{"formula": "rhombohedral Nb2Co3Cu", "sg": "R-3m", "xc": "HSE06", "remark": "without LO-TO splitting", "highest optical phonon frequency at Γ [cm^-1]": 406}
{"formula": "tetragonal Mg2Zr2Mn", "sg": "I4/mmm", "case": "-2% strain applied along the [110] axis", "xc": "r²SCAN", "unit-cell edge length a [Å]": 3.125, "c [Å]": 20.77, "ρ [g/cm³]": 4.686, "mean nearest-neighbour distance [Å]": 2.851, "minimum first-shell coordination distance d_min of Zr [Å]": 2.668, "longest Zr–X distance (X = first-shell neighbor) [Å]": 2.746}
{"formula": "monoclinic Co2Fe4Ni3", "sg": "C2/m", "xc": "PET-OMat-S (machine-learned potential)", "polycrystalline shear modulus in the Voigt-Reuss-Hill approximation [GPa]": 62.62, "E_VRH [GPa]": 161.3, "isotropic Poisson ratio (VRH)": 0.287, "polycrystalline longitudinal elastic wave velocity vl [km s⁻¹]": 4.960, "transverse wave speed cT in a polycrystalline solid [km s⁻¹]": 2.708, "Debye temperature derived from elastic moduli [K]": 402.2}
{"formula": "Ti4Si3Ge", "sg": "P2/m", "case": "+4.5% uniaxial strain along [100], other dimensions held", "xc": "LDA", "calculated energy gap [eV]": 0.0}
{"formula": "rhombohedral Mg2ScNi9", "sg": "R-3m", "xc": "PET-OMat-S (machine-learned potential)", "elastic constant C44 [GPa]": 59.34, "isotropic Poisson ratio (VRH)": 0.298, "polycrystalline longitudinal elastic wave velocity vl [km s⁻¹]": 5.890, "transverse wave speed cT in a polycrystalline solid [km s⁻¹]": 3.157, "Debye temperature derived from elastic moduli [K]": 447.9}
{"formula": "FeCo2Ga3", "sg": "P4/mmm", "case": "+3% biaxial strain in the (001) plane", "xc": "GGA-PBEsol", "unit-cell edge length a [Å]": 2.929, "c [Å]": 8.281, "ρ [g/cm³]": 8.949, "mean nearest-neighbour distance [Å]": 2.481, "minimum first-shell coordination distance d_min of Fe [Å]": 2.480, "longest Fe–X distance (X = first-shell neighbor) [Å]": 2.480}
{"formula": "monoclinic Na2ScCrO4", "sg": "P2/m", "xc": "MACE-MPA-0 (machine-learned potential)", "polycrystalline shear modulus in the Voigt-Reuss-Hill approximation [GPa]": 71.31, "E_VRH [GPa]": 177.0, "isotropic Poisson ratio (VRH)": 0.241, "polycrystalline longitudinal elastic wave velocity vl [km s⁻¹]": 7.470, "transverse wave speed cT in a polycrystalline solid [km s⁻¹]": 4.362, "Debye temperature derived from elastic moduli [K]": 638.8}
{"formula": "In2ScPd3", "sg": "P4/mmm", "xc": "GGA-PBEsol", "average DOS within approximately ±0.2 eV of the Fermi level [states/eV per atom]": 0.454, "polycrystalline shear modulus in the Voigt-Reuss-Hill approximation [GPa]": 41.91, "E_VRH [GPa]": 113.7, "elastic constant C11 [GPa]": 162.2, "elastic constant C12 [GPa]": 121.1, "elastic constant C13 [GPa]": 113.6}